We ran SevenNet-0 (machine-learned potential) on Cs2 I1 N3 in P4/mbm, no. 127 and found that its Hill shear modulus is 5.36 GPa, its Young's modulus (Voigt–Reuss–Hill average) is 13.31 GPa, its elastic stiffness constant C11 is 17.49 GPa, its elastic stiffness constant C12 is 6.42 GPa, its elastic stiffness constant C13 is 3.78 GPa and its elastic stiffness constant C33 is 15.08 GPa.

We ran MACE-MPA-0 (machine-learned potential) on Li1 Lu1 O2 in P6₃/mmc, no. 194 and found that its Hill shear modulus is 24.90 GPa, its Young's modulus (Voigt–Reuss–Hill average) is 69.18 GPa, its elastic stiffness constant C11 is 185.4 GPa, its elastic stiffness constant C12 is 56.40 GPa, its elastic stiffness constant C13 is 48.36 GPa and its elastic stiffness constant C33 is 270.1 GPa.

We ran SevenNet-l3i5 (machine-learned potential) on Ca1 Cr1 Ge2 Ir1 in I-4m2, no. 119 and found that its Hill shear modulus is 35.85 GPa, its Young's modulus (Voigt–Reuss–Hill average) is 94.78 GPa, its elastic stiffness constant C11 is 128.6 GPa, its elastic stiffness constant C12 is 57.87 GPa, its elastic stiffness constant C13 is 70.71 GPa and its elastic stiffness constant C33 is 147.6 GPa.

We ran MACE-MPA-0 (machine-learned potential) on Ge1 Mg6 O8 in Fm-3m, no. 225 and found that its Hill shear modulus is 94.78 GPa, its Young's modulus (Voigt–Reuss–Hill average) is 229.3 GPa, its elastic stiffness constant C11 is 228.1 GPa, its elastic stiffness constant C12 is 83.53 GPa, its elastic stiffness constant C44 is 113.6 GPa and its polycrystalline Poisson's ratio ν (Hill average) is 0.210.